GaEt3 adsorbed on amorphous SiO2 with 4.1 Si-CH3 per nm² (molecular adsorbate, areal density 0.69 nm⁻²) was studied in r2SCAN+rVV10 (remark: one small patch, and a learned potential made the glass), where its deformation energy of the surface equals 0.03 eV, its deformation energy of the adsorbate equals 0.13 eV, its interaction energy of the deformed adsorbate and surface equals -0.90 eV and its nonlocal dispersion term of the adsorption energy equals -0.44 eV. Within DFT (r2SCAN), an O atom (bonded to 4 In; 3.82 Å from the defect) at interstitial H (charge -1; as a hydroxyl; nearest metals Zn at 2.4 Å, Ga at 2.5 Å, In at 2.5 Å, In at 2.8 Å and Ga at 3.2 Å) in amorphous InGaZnO4 of low density (5.53 g/cm³) (remark: such values missed their lab check; a learned potential made the glass; metals trap two of the electrons, and in HSE06 such forms are almost never as stable as charge +1; includes a lasting rearrangement of the glass) is found to have a quadrupole coupling C_Q of ¹⁷O of -3.62 MHz and a field-gradient asymmetry η of 0.14.